Simulation summary

WVN$_2$ (Imm2, orthorhombic) was studied in MACE-MPA-0 (machine-learned potential), where its B$_0$ equals 335 GPa.